Calculated properties

We ran r²SCAN+U on potassium copper trichloride (P4₂/mbc) and found that its energy of formation is -1.33 eV/atom. As measured, KCuCl3 (P21/c) has a formation enthalpy of -667 kJ/mol (single crystal, 298.15 K). We ran r²SCAN+rVV10 on MgSnSe (Cmcm) and found that its energy of formation is -0.90 eV/atom. We ran DFT (r2SCAN) on CuIrSi₂ (P3̄m1) and found that its energy of formation is -0.39 eV/atom. We ran r²SCAN+rVV10 on Sn₄As₂Se (P3̄m1) and found that its energy of formation is -0.17 eV/atom. We ran r²SCAN+U on NiZnSrO₃ (Pmmn) and found that its energy of formation is -1.94 eV/atom. We ran r²SCAN+U on NbGaCoO₆ (Pna2₁) and found that its energy of formation is -1.92 eV/atom. We ran r²SCAN+rVV10 on GeTeSe₄ (P2₁/m) and found that its energy of formation is -0.11 eV/atom. We ran DFT (r2SCAN) on La3YO6 (P-3m1) (no spin) and found that its energy of formation is -3.71 eV/atom. We ran DFT (r2SCAN) on MgLaSi₂ (I4₁/amd) and found that its energy of formation is -0.63 eV/atom. When Co₃Fe₅ (Im3̄m) is calculated with DFT (r2SCAN), the energy of formation is -0.18 eV/atom. When Ir₂ScAgO₆ (C2/m) is calculated with DFT (r2SCAN), the energy of formation is -1.33 eV/atom. We ran DFT (r2SCAN) on TiZr₂O₆ (P2₁2₁2₁) and found that its energy of formation is -3.56 eV/atom. When Ni₃La₄Ca₂N₆ (I4mm) is calculated with DFT (r2SCAN), the energy of formation is -1.11 eV/atom. We ran DFT (r2SCAN) on Y₄Ge (P2₁/c) and found that its energy of formation is -0.45 eV/atom. We ran DFT (r2SCAN) on UAgSmO₅ (P2₁2₁2₁) and found that its energy of formation is -2.85 eV/atom. When MoMg₂O₅ (P1̄) is calculated with DFT (r2SCAN), the energy of formation is -2.55 eV/atom. When Si₂Sb₂Te (Cmc2₁) is calculated with r²SCAN+rVV10, the energy of formation is 0.13 eV/atom. When Ni₃O₄ (Cmmm) is calculated with DFT (r2SCAN), the energy of formation is -1.12 eV/atom. We ran DFT (r2SCAN) on NaCl-type magnesium polonide and found that its energy of formation is -0.71 eV/atom. When TaCoS₄ (Cm) is calculated with r²SCAN+rVV10, the energy of formation is -0.82 eV/atom. When Gd₄O₅ (I4cm) is calculated with r²SCAN+rVV10, the energy of formation is -3.46 eV/atom. When AgBaSb (P6̄2m) is calculated with r²SCAN+rVV10, the energy of formation is -0.78 eV/atom. We ran hybrid DFT (HSE06) on ErNi2ScO5 (P2/c) and found that its energy of formation is -2.71 eV/atom. We ran r²SCAN+rVV10 on Zr₂AlSe₆ (P1̄) and found that its energy of formation is -1.30 eV/atom.